- monoclinic HfO2 [P21/c], Lu on Hf's site, charge 0, spin 1/2, about C1 symmetry: PBEsol on HSE06 geometries (remark: a lower, rearranged state exists) total net spin on hafnium atoms -0.04 electrons, total net spin on lutetium atoms 0.01 electrons, total net spin on oxygen atoms 1.03 electrons